With PBEsol, we obtain for the band of the Si-H stretch of SiH2 bonded to C and Ge (2 modes per cell) at the reacting site after the step SiH3CH3(g) → SiH2CH3* + H* (at the two atoms of one dimer (bare Ge and bare Ge)) on otherwise hydrogen-saturated 2×1 silicon (001) surface (cell area 2.4 nm²) (remark: the product may have lower forms) a mean internuclear distance r of the bonds taking part in the stretch of 1.502 Å.